DFT results

## H-terminated 4H-SiC(0001) (one H per surface Si atom), etch step (*C)3Si(OH) + H2O(g) → (*C)2Si(OH)2 + *CH (H2O breaking the Si-C back bond), in-plane cell area of 0.98 nm²
r2SCAN+rVV10 results
remark: on the hexagonally stacked one of this polytype's two terraces; charges from the smooth valence density
Bader charge of the reacting C atom at the transition state: -2.57 e
Bader charge of the reacting Si atom at the transition state: 2.88 e
Bader charge of the reacting O atom at the transition state: -1.39 e
Bader charge of the reacting H atom at the transition state: 0.50 e